| compound | system | functional | remark | result |
|---|---|---|---|---|
| amorphous InGaZnO₄ generated with a cooling rate of 270 K/ps | Ga atom (bonded to 5 O; 3.74 Å from the defect) at an O vacancy holding one H (charge -1; as H on metal; the missing O was bonded to 2 In and 2 Zn; nearest metals Zn at 1.9 Å, In at 2.0 Å, In at 2.5 Å, Zn at 2.8 Å and In at 3.5 Å) | DFT (r2SCAN) | such values missed their lab check; a learned potential made the glass; metals trap two of the electrons, and in HSE06 such forms are almost never as stable as charge +1; includes a lasting rearrangement of the glass | quadrupole coupling C_Q of ⁷¹Ga -23.9 MHz; field-gradient asymmetry η 0.12 |
| amorphous In-Ga-Zn oxide (In:Ga:Zn = 1:1:4) | Ga atom (bonded to 4 O; 3.54 Å from the defect) at an O vacancy holding one H (charge -1; as H on metal; the missing O was bonded to 1 In and 3 Zn; nearest metals Zn at 1.6 Å, Zn at 1.8 Å, In at 2.0 Å, Zn at 2.1 Å and Zn at 3.5 Å) | LAK on r2SCAN geometries | such values missed their lab check; a learned potential made the glass; it may ionize in a larger cell; metals trap two of the electrons, and in HSE06 such forms are almost never as stable as charge +1 | quadrupole coupling C_Q of ⁷¹Ga 10.4 MHz |
| amorphous gallium zinc oxide with an atomic Ga:Zn ratio of 1:2 | Ga atom (bonded to 4 O; 3.66 Å from the defect) at interstitial H (charge -1; as H on metal; nearest metals Zn at 1.7 Å, Zn at 1.7 Å, Zn at 2.6 Å, Ga at 2.6 Å and Zn at 3.4 Å) | HSE06 on r2SCAN geometries | such values missed their lab check; a learned potential made the glass; usually not the lowest form at this charge | quadrupole coupling C_Q of ⁷¹Ga 29.9 MHz |
| amorphous gallium zinc oxide with an atomic Ga:Zn ratio of 1:5 | Ga atom (bonded to 4 O; 3.48 Å from the defect) at interstitial H (charge -1; as H on metal; nearest metals Zn at 1.6 Å, Zn at 1.8 Å, Zn at 1.9 Å, Zn at 3.3 Å and Zn at 3.4 Å) | DFT (r2SCAN) | such values missed their lab check; a learned potential made the glass; usually not the lowest form at this charge; the sign means little, as η is near 1 | quadrupole coupling C_Q of ⁷¹Ga -13.0 MHz; field-gradient asymmetry η 1 |
| amorphous Ga2O3 | Ga atom (bonded to 5 O at 1.85 to 2.11 Å), defect-free, quenched sample 1 | DFT (r2SCAN) | such values missed their lab check; a learned potential made the glass | quadrupole coupling C_Q of ⁷¹Ga -21.0 MHz; field-gradient asymmetry η 0.59 |
| amorphous multicomponent oxide with In, Ga and Zn cations in a mole ratio of 1:1:2 | Ga atom (bonded to 4 O; 3.83 Å from the defect) at interstitial H (charge +1; as a hydroxyl; nearest metals Zn at 2.3 Å, Zn at 2.6 Å, Zn at 2.6 Å, In at 2.7 Å and In at 2.8 Å) | LAK on r2SCAN geometries | such values missed their lab check; a learned potential made the glass | quadrupole coupling C_Q of ⁷¹Ga 13.5 MHz |
| amorphous multicomponent oxide with In, Ga and Zn cations in a mole ratio of 1:2:1 | Ga atom (bonded to 4 O at 1.83 to 1.89 Å) (the higher in coupling of 2 such), quenched, defect-free, sample ID 4 | LAK on r2SCAN geometries | such values missed their lab check; a learned potential made the glass | quadrupole coupling C_Q of ⁷¹Ga 24.4 MHz |
| amorphous In-Ga-Zn oxide (In:Ga:Zn = 1:4:1) | Ga atom (bonded to 4 O; 2.93 Å from the defect) at interstitial H (charge -1; as a hydroxyl; nearest metals Ga at 2.4 Å, Ga at 2.5 Å, Ga at 2.9 Å, In at 3.1 Å and Ga at 3.3 Å) | DFT (r2SCAN) | such values missed their lab check; a learned potential made the glass; metals trap two of the electrons, and in HSE06 such forms are almost never as stable as charge +1; the sign means little, as η is near 1 | quadrupole coupling C_Q of ⁷¹Ga 19.9 MHz; field-gradient asymmetry η 0.98 |
| amorphous multicomponent oxide with In, Ga and Zn cations in a mole ratio of 1:3:6 | Ga atom (bonded to 5 O at 1.89 to 2.05 Å), quenched, defect-free, sample ID 1 | DFT (r2SCAN) | such values missed their lab check; a learned potential made the glass | quadrupole coupling C_Q of ⁷¹Ga 8.8 MHz; field-gradient asymmetry η 0.44 |
| amorphous gallium zinc oxide with an atomic Ga:Zn ratio of 5:1 | Ga atom (bonded to 5 O; 2.61 Å from the defect) at an O vacancy holding two H (charge 0; as two H on metals; the missing O was bonded to 2 Ga and 2 Zn; nearest metals Zn at 1.8 Å, Ga at 2.0 Å, Ga at 2.1 Å, Zn at 2.3 Å and Ga at 3.3 Å) | HSE06 on r2SCAN geometries | such values missed their lab check; a learned potential made the glass | quadrupole coupling C_Q of ⁷¹Ga 23.9 MHz |
| amorphous multicomponent oxide with In, Ga and Zn cations in a mole ratio of 2:2:1 | Ga atom (bonded to 4 O at 1.81 to 1.88 Å), quenched, defect-free, sample ID 1 | LAK on r2SCAN geometries | such values missed their lab check; a learned potential made the glass; the sign means little, as η is near 1 | quadrupole coupling C_Q of ⁷¹Ga 9.0 MHz |
| amorphous In-Ga-Zn oxide (In:Ga:Zn = 1:3:2) | Ga atom (bonded to 4 O; 3.56 Å from the defect) at an O vacancy holding two H (charge +2; as one H on metal and a hydroxyl; the missing O was bonded to 1 In, 1 Ga and 2 Zn; nearest metals Ga at 1.7 Å, Zn at 2.1 Å, Zn at 2.3 Å, In at 2.8 Å and Ga at 3.5 Å) | HSE06 on r2SCAN geometries | such values missed their lab check; a learned potential made the glass | quadrupole coupling C_Q of ⁷¹Ga 7.0 MHz |
| amorphous In-Ga-Zn oxide (In:Ga:Zn = 2:1:2) | Ga atom (bonded to 4 O at 1.83 to 1.91 Å), defect-free, quenched sample 1 | LAK on r2SCAN geometries | such values missed their lab check; a learned potential made the glass; the sign means little, as η is near 1 | quadrupole coupling C_Q of ⁷¹Ga -14.6 MHz |
| amorphous In-Ga-Zn oxide (In:Ga:Zn = 3:2:1) | Ga atom (bonded to 5 O; 2.70 Å from the defect) at interstitial H (charge -1; as H on metal; nearest metals In at 1.7 Å, In at 2.0 Å, Ga at 2.6 Å, Ga at 2.7 Å and Ga at 3.5 Å) | DFT (r2SCAN) | such values missed their lab check; a learned potential made the glass; usually not the lowest form at this charge | quadrupole coupling C_Q of ⁷¹Ga -25.1 MHz; field-gradient asymmetry η 0.59 |
| amorphous In-Ga-Zn oxide (In:Ga:Zn = 5:1:6) | Ga atom (bonded to 4 O; 3.40 Å from the defect) at interstitial H (charge +1; as a hydroxyl; nearest metals Zn at 2.5 Å, Zn at 2.6 Å, In at 2.6 Å, In at 2.6 Å and In at 2.8 Å) | LAK on r2SCAN geometries | such values missed their lab check; a learned potential made the glass | quadrupole coupling C_Q of ⁷¹Ga 23.0 MHz |
| amorphous multicomponent oxide with In, Ga and Zn cations in a mole ratio of 2:3:1 | Ga atom (bonded to 4 O; to 5 O without the defect; 2.25 Å from the defect) at an O vacancy (charge 0; the missing O was bonded to 1 In and 3 Ga; nearest metals In at 1.8 Å, Ga at 2.0 Å, Ga at 2.3 Å, Ga at 2.3 Å and Zn at 3.5 Å) | DFT (r2SCAN) | such values missed their lab check; a learned potential made the glass | quadrupole coupling C_Q of ⁷¹Ga -14.2 MHz; field-gradient asymmetry η 0.13 |
| amorphous In-Ga-Zn oxide (In:Ga:Zn = 2:1:1) | Ga atom (bonded to 4 O; to 5 O without the defect; 3.55 Å from the defect) at an O vacancy holding two H (charge +2; as one H on metal and a hydroxyl; the missing O was bonded to 2 Ga and 1 Zn; nearest metals Ga at 1.8 Å, Ga at 1.9 Å, Zn at 2.1 Å, Ga at 2.5 Å and Ga at 3.7 Å) | LAK on r2SCAN geometries | such values missed their lab check; a learned potential made the glass | quadrupole coupling C_Q of ⁷¹Ga 20.5 MHz |
| amorphous multicomponent oxide with In, Ga and Zn cations in a mole ratio of 4:2:3 | Ga atom (neighbours O at 1.81, 1.84, 1.85 and 1.93 Å; nearest metal Ga at 3.15 Å; 3.72 Å from the defect) at interstitial H (charge +1; as a hydroxyl; nearest metals Ga at 2.3 Å, Zn at 2.4 Å, Ga at 2.8 Å, In at 3.1 Å and Zn at 3.2 Å) | HSE06 on r2SCAN geometries | such values missed their lab check; a learned potential made the glass | quadrupole coupling C_Q of ⁷¹Ga -19.9 MHz; field-gradient asymmetry η 0.84 |
| amorphous multicomponent oxide with In, Ga and Zn cations in a mole ratio of 3:1:2 | Ga atom (bonded to 4 O at 1.80 to 1.87 Å), quenched, defect-free, sample ID 1 | r2SCAN with semicore states | such values missed their lab check; a learned potential made the glass | quadrupole coupling C_Q of ⁷¹Ga -18.0 MHz |
| amorphous In-Ga oxide (In:Ga = 1:1) | Ga atom (bonded to 4 O at 1.83 to 1.89 Å), defect-free, quenched sample 3 | HSE06 on r2SCAN geometries | such values missed their lab check; a learned potential made the glass | quadrupole coupling C_Q of ⁷¹Ga 19.4 MHz |
| amorphous indium gallium oxide with an atomic In:Ga ratio of 1:2 | Ga atom (bonded to 5 O; 2.21 Å from the defect) at interstitial H (charge -1; as H on metal; nearest metals Ga at 1.5 Å, Ga at 2.2 Å, Ga at 2.8 Å, Ga at 3.1 Å and Ga at 3.7 Å) | DFT (r2SCAN) | such values missed their lab check; a learned potential made the glass; usually not the lowest form at this charge; includes a lasting rearrangement of the glass | quadrupole coupling C_Q of ⁷¹Ga -23.6 MHz; field-gradient asymmetry η 0.17 |
| amorphous multicomponent oxide with In, Ga and Zn cations in a mole ratio of 4:1:1 | Ga atom (bonded to 5 O at 1.85 to 2.07 Å) (the higher in coupling of 2 such), quenched, defect-free, sample ID 2 | DFT (r2SCAN) | such values missed their lab check; a learned potential made the glass | quadrupole coupling C_Q of ⁷¹Ga -12.1 MHz; field-gradient asymmetry η 0.23 |